We ran LDA on a stack of MoSe2, WSe2 and MoSe2 (bottom to top) in AbA CaC AbA stacking (sites lettered from the bottom, anions in capitals, strained to a common lattice) (remark: not checked against measurements) and found that its spacing between the facing atomic planes of layers 1 and 2 (from the bottom) is 3.059 Å and its spacing between the facing atomic planes of layers 2 and 3 (from the bottom) is 3.059 Å.